Computed values

According to harmonic transition-state theory on rev-vdW-DF2, RuF* → Ru* + F* on I-precovered Ru(0001) (5.9 I/nm²) (in-plane cell area 1.02 nm²) (remark: this method missed its lab check on clean surfaces' barriers; the barrier may be too high, as the path starts above the reactants' lowest state) has a log10 of the rate constant of the forward reaction in s⁻¹ at 200 °C of 7.3, a log10 of the rate constant of the forward reaction in s⁻¹ at 300 °C of 8.3, a log10 of the rate constant of the forward reaction in s⁻¹ at 400 °C of 9.0 and a log10(k_rev/s⁻¹) at 300 °C, per site at unit coverages of 8.0.
According to harmonic transition-state theory on RPBE//rev-vdW-DF2, MoOF* dissociation to MoF* + O* on C/Mo(110) with 8.9 C atoms/nm² (in-plane cell area 1.12 nm²) (remark: the surface itself rearranges; the layer rearranges into a higher form than its reference, and a lower one may exist; an adsorbed state may be short-lived; the layer has a lower arrangement that the search missed; may include a further rebuilding of the surface) has a log10 of the rate constant of the forward reaction in s⁻¹ at 200 °C of 13.0, a log10 of the rate constant of the forward reaction in s⁻¹ at 300 °C of 13.0 and a log10 of the rate constant of the forward reaction in s⁻¹ at 400 °C of 12.9.
According to harmonic transition-state theory on RPBE//rev-vdW-DF2, the reaction BH2OC(CF3)(CHC(CF3)(O))* → hfac* + BH2* on Rh(211) (hfac: hexafluoroacetylacetonate) has a log10 of the rate constant of the forward reaction in s⁻¹ at 200 °C of 3.0, a log10 of the rate constant of the forward reaction in s⁻¹ at 300 °C of 4.8, a log10 of the rate constant of the forward reaction in s⁻¹ at 400 °C of 6.0, a log10(k_rev/s⁻¹) at 300 °C, per site at unit coverages of 4.6 and a reactive sticking coefficient at 300 °C (log10) of -7.7.